rev-vdW-DF2 run on Al(CH3)2Cl adsorbed on Ru-precovered (22.3 nm⁻²) Al-terminated RuAl(100), cell cross-section 1.07 nm^2 (remark: the surface itself rearranges; the layer rearranges into a lower form than its reference; it may split as it lands; the layer has a lower arrangement that the search missed; the layer is metastable) finished: d_min(Al–Ru), adsorbate Al to surface Ru = 2.46 Å, d_min(C–Ru), adsorbate C to surface Ru = 2.20 Å, d_min(Cl–Ru), adsorbate Cl to surface Ru = 2.47 Å, longest intra-adsorbate Al-C bond length = 2.24 Å, adsorbate Al–Cl bond length = 2.49 Å